DFT results

When monoclinic Ag$_{2}$TiF$_{7}$ (P2$_{1}$) is calculated with r²SCAN+U, the density is 4.72 g/cm³.